DFT results

Formula	Space group	Case	Theory	Remark	Result
PbH4O2Br2	C2/m	-	MACE-MPA-0 (machine-learned potential)	doubtful: it relaxed to a cell whose proportions differ from the given one's by over 8%	V/N 21 A^3/atom
PdCo2RhO6	R3, rhombohedral	R3 ordering, 50% unlike pairs	r2SCAN	-	net magnetic moment μ 0.2 μB per atom
SrNiGe2	Cmcm, orthorhombic	-	r2SCAN	-	V/N 20 A^3/atom
BiS2	C2/m, monoclinic	-	r2SCAN+rVV10	-	electron band mass 0.43 m₀
Y4SnTe4	C2/m, monoclinic	(100) biaxial strain, ε = +1.5%	r2SCAN	-	V/N 34 A^3/atom
RbLi2AsCl6	R-3, rhombohedral	-	DD-RSH-CAM	-	calculated minimum vertical band gap 5.910 eV
AgCu4CoSn2	Pmm2	+2% biaxial strain in the (010) plane, other dimensions held	r2SCAN	-	average nearest-neighbor distance 2.631 Å; minimum first-shell coordination distance d_min of Sn 2.684 Å; first-shell Sn bond distance (max.) 3.179 Å
ScTaCoSi2	C2/m, monoclinic	(010) biaxial strain, ε = -1%	r2SCAN	-	first-shell Sc bond distance (max.) 3.342 Å; perpendicular strain ε_⊥ along the (010) normal 0.872 %